When Pu2Ni2Sn(100) (space group P4/mbm, #127) (7.0 Å film) is calculated with r²SCAN (remark: not the ground state), the average DOS within approximately ±0.2 eV of the Fermi level is 0.999 states/eV per atom, the spin polarization around the Fermi energy is 69.46 % and the largest single-site spin moment (m_max) is 5.399 μB.